tetragonal Pb4S2SeTe (I-42m, no. 121); M06-SX; computed Eg^dir 0.972 eV; harmonic average of the effective mass of holes over crystal directions 0.512 m_e
tetragonal Na2KPO4 (I-42m, no. 121); r2SCAN; total (electronic + ionic) dielectric constant 6.2
cubic TiTaMnNi (F-43m, no. 216), +0.5% isotropic strain within the (001) plane; HSE06 (remark: without LO-TO splitting); highest optical phonon frequency at Γ 268 cm⁻¹
BaIr3B2 (P6/mmm); HSE06; lowest Γ-point phonon frequency excluding acoustic modes (imaginary reported as negative) 96.79 cm⁻¹
omega-phase titanium, ε_[0001] = +1.5%, uniaxial; r2SCAN; D(E) averaged from about 0.2 eV below to about 0.2 eV above EF 0.852 states/eV per atom; average Fermi velocity 2.330 10⁵ m/s; total energy per atom referenced to zero strain 3.030 meV per atom; stress along the uniaxial loading direction (positive for tension) 3.627 GPa
rhombohedral YGaF6 (R-3, no. 148); LDA; V/N 13.2 Å3/atom
tetragonal SiGeC2 (P-4m2, no. 115); PBEsol; average lattice thermal conductivity at 300 K 225.3 W/mK; lattice thermal conductivity perpendicular to the c axis at 300 K 242.8 W/mK; lattice thermal conductivity κL along c at 300 K 190.2 W/mK
tetragonal Na2BaP2 (I4/mmm, no. 139); WC; V/N 24.5 Å3/atom
MgHgO2 (R-3m), -1% uniaxial strain along [1-100]; SCAN+rVV10; computed Eg^dir 2.654 eV
ZrGeO4 (C2/m); TM; harmonic average of the effective mass of holes over crystal directions 2.405 m_e
LiAlSi2O6 (C222); PBEsol; enthalpy of formation -2.88 eV atom⁻¹ [expt.: LiAlSi2O6 (α spodumene, C2/c): formation enthalpy -730.1 kcal/mol (298 K)]
orthorhombic GeTe (germanium telluride) (Pmn21, no. 31); rVV10; lowest Γ-point phonon frequency excluding acoustic modes (imaginary reported as negative) 39.03 cm⁻¹